DFT results

When P_Se (site 1 of 2) in Pd₃Se₄ in R3̄m, no. 166 (1 out of 16) is calculated with HSE06+D3(BJ), the density of states within about 0.4 eV of the Fermi energy is 0.313 states/eV per atom.

When the (001) surface plane of Co₈Mo in I4/mmm, no. 139 (3.5 Å thick film) is calculated with GGA-PBEsol, the surface formation energy is 3.04 J m-2.

We ran HSE on the (112̄0) surface plane of BiY₄Mg₃ in R3̄m, no. 166 (13.3 Å thick film) and found that its work function is 3.64 eV.

We ran LAK on CsCdBrCl2 in P4/mmm and found that its average electron effective mass is 0.26 mₑ.

We ran DD-RSH-CAM on Au substituting for Al in wurtzite AlN in P63mc (1 in 36) and found that its calculated largest gap near E_F is 2.482 eV, its calculated energy separation between the highest filled and lowest empty states is 0.000 eV, its net spin magnetic moment per cell is 2 μB and its maximum atom-resolved spin moment is 0.491 μB. When undoped AlN (P63mc) is measured, the band gap is 6.02 eV.

We ran r²SCAN on Cl_F in CuSrLiF₆ in P312, no. 149 (1 out of 18) and found that its net spin magnetic moment per cell is 6 μB and its maximum atom-resolved spin moment is 1.237 μB.

We ran GGA-PBEsol on Clᵢ× in IrNaRb₂Cl₆ in I4/m, no. 87 (30-site supercell) and found that its maximum displacement of a host atom from its unrelaxed position is 0.876 angstrom.

When Mg2PdAu8 in C2/m is calculated with SevenNet-l3i5 (machine-learned potential), the ΔE_f is -0.33 eV per atom.

When In₂ScSe₄ in R3̄m, no. 166 is calculated with r²SCAN+D3(BJ), the ΔE_f is -1.04 eV per atom.

We ran r²SCAN+SOC on Al_Hg (site 3 of 4) in ordered Mg₀.₂Hg₀.₈Te in Cm, no. 8 (1 out of 12) (remark: doubtful: it includes the strain energy of another functional's geometry) and found that its substitution energy is -0.16 eV.

When the (010) surface of Ti2Cu3Al in Cmmm (12.7 Å film) is calculated with GGA-PBEsol, the surface formation energy is 2.05 J m-2.

When the (101) surface plane of CuScOS in P4/nmm, no. 129 (6.6 Å thick film) is calculated with MACE-MPA-0+D3(BJ) (machine-learned potential), the surface formation energy is 0.92 J m-2.

We ran HSE on potassium hexafluoropalladate(IV) in P3̄m1, no. 164 and found that its calculated largest gap near E_F is 4.560 eV and its calculated energy separation between the highest filled and lowest empty states is 4.560 eV.

When the (100) surface plane of AlZnLa in Imm2, no. 44 (4.6 Å thick film) is calculated with r²SCAN, the density of states within about 0.2 eV of the Fermi energy is 1.039 states/eV per atom.

We ran r²SCAN on ordered Sr₂Al₀.₅Ga₂.₅ in Amm2, no. 38 and found that its ΔE_f is -0.51 eV per atom.

When TaRu2Fe in Fm-3m is calculated with r²SCAN, the unit-cell parameter a is 6.152 angstrom.

We ran GGA-PBEsol on ZrMgLi₂Se₂S₂ in P2/m, no. 10 and found that its incompressibility is 52 GPa.

When Mo_Nb (next to 1 C and 4 N) in NbAlCN in P3m1, no. 156 (1 out of 12) is calculated with r²SCAN, the unit-cell parameter a is 3.465 angstrom, the c-axis lattice parameter is 13.96 angstrom, the ⟨d_NN⟩ (dopant site, 5-fold coordination) is 2.117 angstrom and the relative variation of the volume per atom is -0.460 %.

When the (112̄0) surface plane of Al₂LaBaGe₂ in P3̄m1, no. 164 (6.4 Å thick film) is calculated with HSE, the work function is 3.59 eV.

When Sn₂Rh in I4/mcm, no. 140 is calculated with HISS, the calculated band gap is 0.00 eV. As measured, it has a band gap of 0 eV (C16, a metal, no gap).

We ran r²SCAN on Vac_Zn× (next to 4 Al, 4 Ta and 4 Zn) in Al₃Zn₃Ta₂ in Pmmm, no. 47 (32-site supercell) and found that its mean radial shift ⟨Δr⟩ of the defect's first neighbours (negative if inward) is -0.038 angstrom and its maximum displacement of a host atom from its unrelaxed position is 0.087 angstrom.

We ran r²SCAN on the (11-20) surface of Mg2Cd2S3Te in R3m (4.2 Å film) and found that its surface formation energy is 0.36 J m-2.

When Vac_Si× (site 1 of 5) in ordered Sn₀.₂₅Si₀.₇₅ in P4̄m2, no. 115 (24-atom supercell, Sn-rich conditions) is calculated with BLYP (remark: doubtful: it includes the strain energy of another functional's geometry), the energy of formation is 1.70 eV.

When Cd substituting for Ag in LaPt4Ag in F-43m (1 in 4) is calculated with r²SCAN+D3(BJ)-ATM+SOC, the substitution energy is -0.62 eV.